Ti2CO2 (I-4m2, tetragonal) by LDA+U -> volume 12.1 Å³ per atom
BNO4 (I-4, tetragonal) by HSE06 -> calculated lowest direct bandgap 8.908 eV
In5PAs2Sb2 (Imm2, orthorhombic) by SevenNet-l3i5 (machine-learned potential) -> Debye temperature ΘD from the average sound velocity 201.0 K
Li2CuAs (Fm-3m, cubic), lattice fixed to that of Li2NaAs by SevenNet-0 (machine-learned potential) -> minimum optical phonon frequency ω_min at the Γ point (imaginary modes negative) -72.71 cm-1